{"compound": "IrRuNa4O6", "space_group": "C2", "system": "ε_[100] = +1.5%, uniaxial", "method": "HSE06@PBE", "magnetic moment [μB per atom]": 0.25}
{"compound": "Co3Mn3S8", "space_group": "R-3m", "method": "LDA", "magnetic moment [μB per atom]": 0.42}
{"compound": "V3Zr3C4", "space_group": "P3m1", "system": "with the lattice vectors of Zr3Ti3C4", "method": "PBEsol", "magnetic moment [μB per atom]": 0.20}
{"compound": "Al2TiLaO6", "space_group": "R32", "system": "at p = 7.5 GPa", "method": "PBEsol", "magnetic moment [μB per atom]": 0.10}
{"compound": "Ni2PdPt", "space_group": "C2/m", "method": "LAK", "magnetic moment [μB per atom]": 0.60}
{"compound": "Cu3Au-type Pt3Ni", "method": "r2SCAN", "magnetic moment [μB per atom]": 0.00}
{"compound": "L10 FeNi", "space_group": "P4/mmm", "observed": "Fe0.5Ni0.5 (alloy, Fm-3m): saturation moment per atom 1.56 μB (single crystal, 300 K, disordered, volume magnetization)", "method": "PW91", "magnetic moment [μB per atom]": 1.63}
{"compound": "Ni3Pd3CoMn", "space_group": "P-4m2", "system": "biaxially strained by +1% in the (001) plane", "method": "r2SCAN+rVV10", "magnetic moment [μB per atom]": 1.14}